crystal, space group, case, method, remark, vertical photoionization energy for hole emission from charge state -3 [eV]
rutile TiO2, P42/mnm, "vacancy of Ti, net spin 1 μB at charge -3 and 0 μB at charge -4", HISS, one charge is never the lowest (negative U); depends on the cell's size; the host also self-traps holes; such values missed their lab check, 2.71